With N12, we obtain for Pd₆TlSb [P4/mmm] a formation energy of -0.4 eV/atom.